First-principles data

DFT-PBEsol run on chlorine-covered silicon (110), band of the symmetric Si-Cl stretch of Cl bonded to Si (one mode per cell) at the reacting site after the step SiCl2(g) + Cl* → SiCl3* (at a surface Si atom), 1.3 nm² cell (remark: not checked against measurements; the product may have lower forms) finished: per-cell infrared absorption intensity for light polarized normal to the surface = 36 km/mol
rev-vdW-DF2 run on SiO2(101) (α-cristobalite, 4.9 NH2/nm²), band of the rock of CH3 bonded to C (mixed with the rock of CH3 bonded to N; rock of CH2 bonded to C and N; the highest in wavenumber of 4 such; one mode per cell) at the reacting site after the step N-H* + Hf(NEtMe)4 → N-Hf(NEtMe)3* + HNEtMe, 1.6 nm² cell (remark: not checked against measurements; one of several forms of this termination; the product may have lower forms) finished: per-cell infrared absorption intensity for light polarized normal to the surface = 12 km/mol
rev-vdW-DF2 run on β-Si3N4(0001) surface terminated with 6.0 NH2 and 6.0 NH per nm², band of the antisymmetric N-H stretch of NH2 bonded to Si (one mode per cell) at the reacting site before the step N-MoF5* + NH3 → N-MoF4(NH2)* + HF (earlier: MoF6 binds at N-H and loses F as HF; one surface proton had also moved), 1.5 nm² cell (remark: not checked against measurements) finished: per-cell infrared absorption intensity for light polarized normal to the surface = 0.7 km/mol
r2SCAN+rVV10 run on H-terminated Si0.5Ge0.5(100)-(2×1) (one H per dimer atom), band of the bend of GeH bonded to Ge and two Si (2 modes per cell) at the reacting site before the step Si-H* + HfCl4 → Si-HfCl3* + HCl, 1.2 nm² cell (remark: not checked against measurements; this method's intensities are noisy on Si and Ge, and weak ones by twofold or more; one random arrangement of the alloy) finished: per-cell infrared absorption intensity for light polarized normal to the surface = 0.2 km/mol
DFT-PBEsol run on hydroxylated α-Al2O3(0001) surface with 15.3 bridging OH groups per nm², band of the Mo-F stretch of F bonded to Mo (mixed with the bend of OH bonded to two Al; the lower in wavenumber of 2 such; one mode per cell) at the reacting site after the step O-H* + MoF6 → O-MoF5* + HF, 1.4 nm² cell (remark: not checked against measurements; the product may have lower forms; less sure, as it couples to atoms that were held; rough, from few k-points) finished: IR band intensity per simulation cell (sum over both field directions parallel to the surface) = 70 km/mol